Simulation summary

compound & space group & theory & result \\
\hline
monoclinic Cu2 N1 S8 Sb1 & #5 & rVV10 & computed energy band gap 0.5 eV \\
cubic Ag1 Pt7 & #225 & r²SCAN & average volume per atom 15 Å3/atom \\
rhombohedral C1 Li1 Ti2 & #160 & LDA & E$_{form}$ -0.4 eV atom⁻¹ \\
monoclinic In1 Na1 S1 Te1 & #9 & HSE06 & computed minimum direct band gap 2.390 eV \\
tetragonal K1 Li1 Te1 & #129 & mBEEF & E$_{form}$ -1.2 eV atom⁻¹ \\
trigonal Ca1 Cu2 Ga2 Sr1 & #164 & LDA & density of states within about 0.2 eV of the Fermi energy 0.689 states/eV per atom \\
rhombohedral C1 Ge3 Si3 Sn1 & #160 & r²SCAN & E$_{form}$ 0.2 eV atom⁻¹ \\
monoclinic Ba1 O2 & #12 & HSE06 & computed energy band gap 3.8 eV \\